Compound, Case, Functional, Remark, net Cu deposition per ALD cycle at 200 °C [atoms/nm²]
thermal ALD of copper on Cu(111) with [CuCl]3 as the precursor and Al(CH3)3 as the co-reactant, "doses: 10 Pa for 2 s then 100 Pa for 10 s, with 5 s purges", a mean-field microkinetic model on optB88-vdW//rev-vdW-DF2 (worse than guessing on published processes), "this model missed its lab check; growth may be false or begin too cold, as the functionals may put it too far downhill; saturation is unsure, as dense layers rebuild the surface; self-limited growth, with solid C favoured; not yet steady", 5.0